O vacancy with added 2 H near the interface of SiO2 on the polar faces of 4H-SiC, 0.9 Å into a-SiO2 from interface 1, SiO2/4H-SiC(0001) (Si face) by DFT-r2SCAN (remark: one site in one model; not checked against measurements) → energy required to remove 2 H as free atoms, with the charge staying at +1 4.63 eV, energy required to remove 2 H as free atoms, with the charge staying at 0 4.74 eV, binding energy (positive if bound) relative to 2 free H atoms (Fermi level at mid-gap of 4H-SiC) 4.74 eV, binding energy (positive if bound) relative to 2 free H atoms (Fermi level at the CBM of 4H-SiC) 4.74 eV